Computed values

adsorbed SiF₂ on W(110) was studied in optB88-vdW//rev-vdW-DF2 (remark: the same calculation in rev-vdW-DF2 missed its lab check), where its adsorption energy (negative if bound) equals -2.41 eV and its formation energy (against HF(g), SiH4(g) and H2(g)) equals -3.61 eV. Within optB88-vdW//r2SCAN+rVV10, the reaction GaCl3 → GaCl2* + Cl* on clean TiN (100) facet (surface cell area 1.16 nm²) (remark: r2SCAN+rVV10 missed its lab check on barriers; a higher saddle may lie on the way; other bonds change too; the adsorbed molecule has a nearly broken bond; the saddle may be that of another motion) is found to have an activation barrier (from the adsorbed state) of 0.50 eV.